Simulation summary

With HSE06 on r2SCAN geometries, we obtain for an In atom (with a share of the trapped electrons; neighbours O at 2.18, 2.24, 2.40, 2.44 and 2.44 Å; nearest metal Ga at 2.64 Å; 4.46 Å from the defect) at interstitial H (charge -1; as a hydroxyl; nearest metals Ga at 2.4 Å, Zn at 2.6 Å, Ga at 2.6 Å, In at 2.7 Å and In at 2.9 Å) in non-crystalline InGaZnO₄ formed by cooling at 3 kelvin per picosecond (remark: such values missed their lab check, which had only other elements; a learned potential made the glass; metals trap two of the electrons, and in HSE06 such forms are almost never as stable as charge +1; includes a lasting rearrangement of the glass) a quadrupole coupling C_Q of ¹¹⁵In of -413 MHz and a field-gradient asymmetry η of 0.17.